Calculated properties

amorphous Si$_{3}$N$_{4}$ surface with 4.3 NH$_{2}$ nm⁻² and 4.3 NH nm⁻², reaction [C5H7O2]* + Ru(dmpd)2 → dmpd* + [C5H7O2]Ru(dmpd) (Ru(dmpd)2 = bis(2,4-dimethylpentadienyl)ruthenium) at a full inhibitor layer of acetylacetone (enol) (bound by Hacac + NH2* → C5H7O2* + NH3; 3.4 per nm²), less one molecule per cell,, 1.16 nm² slab cell, gas phase at 10 Pa
functional: transition-state theory on rev-vdW-DF2//r²SCAN+rVV10
remark: not checked against measurements; from a constrained structure, not a true saddle; its edge-sharing tetrahedra may be unusually reactive; one patch of a glass that a learned potential made; the final products' energy is unknown; the slab has a lower form; with estimated vibrations
log₁₀ of the net reaction rate per surface site (s⁻¹) at 150 °C, side reactions ignored: -78.2
log₁₀ of the net reaction rate per surface site (s⁻¹) at 250 °C, side reactions ignored: -63.7
log₁₀ of the net reaction rate per surface site (s⁻¹) at 350 °C, side reactions ignored: -53.8